BN in F-43m, C on B's site, charge -1 by r2SCAN → Bader charge of one B atom 2.7 Å from the defect center 2.19 e, q_Bader(B) averaged over 3 atoms 3.1 Å from the defect center 2.20 e, Bader charge of one N atom 3.6 Å from the defect center -2.16 e, Bader charge of one B atom 4.1 Å from the defect center 2.20 e, Bader charge of one B atom 4.5 Å from the defect center 2.20 e